| crystal | system | functional | remark | result |
|---|---|---|---|---|
| substitutional Sn on the Ta site in amorphous Ta36Si14N50 | avg. over sites | PBEsol on r2SCAN geometries | not checked against measurements; a learned potential made the glass; some hops don't start from their lowest state; some hops end in hardly any well; the glass settled further at some sites; only 1 site gave a value; sites were chosen for an easy hop of the host's atom | barrier to hop into a neighbouring Ta vacancy 0.41 eV; activation energy of the vacancy hop relative to Ta's own (barrier difference less binding) -1.59 eV |
| substitutional Cu on the Ta site in amorphous Ta50C25N25 | avg. over sites | DFT (r2SCAN) | not checked against measurements; a learned potential made the glass; only 2 sites gave a value; sites were chosen for an easy hop of the host's atom | barrier to hop into a neighbouring Ta vacancy 0.35 eV |